First-principles data

At the MACE-MPA-0 (machine-learned potential) level, RbBi2 (Fd-3m) shows a formation energy per atom of -0.28 eV per atom.
According to PET-OMAD-S (machine-learned potential), InScZnO4 (R3m) ((0001) biaxial strain, ε = -2%) has a volume of 12.2 Å3/atom.
At the HSE12s level, ZrPt5Co2 (I4/mmm) (spins antiparallel between neighbouring (110) planes) (remark: doubtful: it includes the strain energy of another functional's geometry) shows an energy relative to the ferromagnetically initialized state of 12.60 meV per Co atom.
At the HSE level, SrNb2O6 (P-31m) (-2.4% biaxial strain in the (0001) plane, other dimensions held) (remark: doubtful: two programs disagree under PBEsol) shows an E_strained − E_unstrained of 21.35 meV per atom.
At the GGA-PBEsol level, Hf3Te2Se (R32) (remark: without LO-TO splitting) shows a highest-frequency Γ mode without LO–TO splitting of 204 cm⁻¹.
At the GGA-PBEsol level, CoPdAs (P4/nmm) shows a N(E) within ~0.2 eV of EF of 0.199 states/eV per atom, a GH of 54.26 GPa, an isotropic Young's modulus in the Voigt–Reuss–Hill (VRH) scheme of 148.6 GPa, an elastic stiffness coefficient c11 of 254.1 GPa, an elastic stiffness coefficient c12 of 147.7 GPa and an elastic stiffness coefficient c13 of 143.9 GPa.
According to DFT-LDA, MnIn (P4/mmm) has a computed bandgap energy of 0.00 eV.
According to HSE06@PBE, ordered MgS0.25Se0.5Te0.25 (Pmm2) (pressure: 2 GPa) has a computed bandgap energy of 2.81 eV.
At the MVS level, Al4GaN4As (I-4m2) (under uniaxial strain of +1.5% in the [001] direction) (remark: doubtful) shows a power reflection coefficient at 589 nm of 5.778 %, an optical constant n at 589 nm of 1.583 and a k (589 nm) of 0.219.
According to MACE-MPA-0 (machine-learned potential), NbSe2 (P63/mmc) (remark: doubtful: it includes the strain energy of another functional's geometry) has a formation energy per atom of -0.84 eV per atom.
At the DFT-LDA level, Si2H8NO2P (P21/c) (remark: doubtful) shows a hole effective mass (harmonic mean over directions) of 4.646 m_e.
At the r²SCAN level, Ruddlesden-Popper Sr2FeO4 (AFM ↑↑↓↓) shows a net magnetization of 0.00 Bohr magnetons per atom.
At the MS0 level, SrCu2GeO4 (P3221) shows a hole effective mass (harmonic mean over directions) of 1.097 m_e.
According to GGA-PBEsol, Mn2FeNi2CoAl2 (P-4m2) (on the lattice of Mn2FeIr2CoAl2) has a transverse sound velocity vt of the polycrystalline aggregate of 3.458 km/s and a θD^el of 494.5 K.
At the r²SCAN level, Cs2ZnCl3F2 (Amm2) (under uniaxial strain of +1% in the [010] direction) shows a volume of 27.5 Å3/atom.
According to r2SCAN+D3(BJ), CTe2 (Cmce) (remark: doubtful: two programs disagree under rev-vdW-DF2) has a computed bandgap energy of 0.66 eV.
According to rev-vdW-DF2+SOC, C10H10FeN4O10 (P-1) has a largest atomic spin magnetic moment of 3.597 Bohr magnetons and a maximum on-site orbital magnetic moment (absolute value) of 0.199 Bohr magnetons.
According to evGW0@PBEsol, BaMg2Hg3O6 (C2/m) has a computed smallest valence-to-conduction band gap at the same k-point of 3.498 eV.
According to PET-OMat-S (machine-learned potential), ZrFeZn5 (P4/mmm) has a min. optical phonon freq. at Γ (imag. as negative) of 64.21 cm⁻¹.
According to DD-PBE0, LaFI2 (P63/mmc) has a computed bandgap energy of 4.29 eV.
At the GGA-PBEsol level, cubic pyrochlore Ca2Ta2O7 (under uniaxial strain of +1.6% in the [111] direction) shows a hole effective mass (harmonic mean over directions) of 1.594 m_e, an E_strained − E_unstrained of 2.595 meV per atom and an axial stress under uniaxial loading (tensile positive) of 4.278 GPa.
At the PBEsol+DMFT level, RhNi6Ag (P4/mmm) shows a max. long-lived d moment (PM state) of 0.373 Bohr magnetons, a max. d-shell μ_inst of 1.224 Bohr magnetons and a quasiparticle mass enhancement of 2.057.
At the GGA-PBEsol level, HfAg4Zn (F-43m) (same cell size and shape as HfLi4Zn) shows a N(E) within ~0.2 eV of EF of 0.261 states/eV per atom.
According to PBE0@PBE, cubic Cs2AgBiBr6 (pressure: 1.5 GPa) has a computed bandgap energy of 2.64 eV. Experiment gives Cs2AgBiBr6 (double perovskite, Fm-3m) at ambient pressure a band gap of 2.19 eV.